DFT results

reaction IrCp(CO)2* → Ir(cyclo[CCHCHCHCH])(CO)2* + H* on Ir(211) precovered with 1.6 (Cp) per nm², 1.82 nm² cell by rev-vdW-DF2 (remark: this method missed its lab check on clean surfaces' barriers) -> forward activation barrier from the adsorbed reactant 0.53 eV, transition-state energy relative to the gas-phase reactant -4.07 eV, transition-state energy relative to that on the clean surface, both referenced to the gas phase 0.10 eV
Ru(C2H5)Cp(CO)2* → Ru(CH3CH)Cp(CO)2* + H* on Ru(101̄5) precovered with 8.9 NH per nm², 1.69 nm² cell by RPBE//rev-vdW-DF2 (remark: the reactant is unbound in this method, so this means little) -> forward activation barrier from the adsorbed reactant 0.39 eV
the reaction Rh(acac)(CO)2* → Rh(acac)(CO)* + CO* on Rh(111) precovered with 15.9 Zn per nm², 1.57 nm² cell, acac: acetylacetonate by r2SCAN+rVV10//rev-vdW-DF2 (remark: the same calculation in rev-vdW-DF2 missed its lab check on clean surfaces' barriers; the slab's lower magnetic state isn't used) -> forward activation barrier from the adsorbed reactant 0.63 eV, transition-state energy relative to the gas-phase reactant -0.51 eV
conversion of surface-bound Mo((CH₃)₃CN)2Cl₂ into Mo(CH₃C(CH₂)(CH₃)N)((CH₃)₃CN)Cl₂* and an adsorbed H atom on a (110) molybdenum surface with 14.3 coadsorbed Zn atoms per nm², 1.75 nm² cell by r2SCAN+rVV10//rev-vdW-DF2 (remark: the same calculation in rev-vdW-DF2 missed its lab check on clean surfaces' barriers; an adsorbed state may be short-lived) -> forward activation barrier from the adsorbed reactant 1.74 eV
reaction Cu(P(CH3)3)(Cp)* → Cu(cyclo[CCHCHCHCH])(P(CH3)3)* + H* on Cu(111) by optB88-vdW//rev-vdW-DF2 (remark: the same calculation in rev-vdW-DF2 missed its lab check) -> forward activation barrier from the adsorbed reactant 1.41 eV, transition-state energy relative to the gas-phase reactant -0.45 eV
reaction Al(C2H5)2(Cp)* → Al(C2H5)(Cp)* + C2H5* on Al-terminated NiAl(100) by rev-vdW-DF2 (remark: this method missed its lab check; an adsorbate's ring lies on the surface, and has nearly left its metal) -> forward activation barrier from the adsorbed reactant 0.43 eV
the reaction Ni(tmeda)Cl2* → Ni(tmeda)Cl* + Cl* on Ni/Si-terminated NiSi(010) (axes b < a < c), tmeda: tetramethylethylenediamine by RPBE//rev-vdW-DF2 (remark: may be bound too weakly, as this method favours another spin; the barrier may be too low, as DFT didn't follow the whole path; it probably has a faster way to split; may include a sideways shift of the top layer, which this method favours) -> forward activation barrier from the adsorbed reactant 0.28 eV, transition-state energy relative to the gas-phase reactant -0.82 eV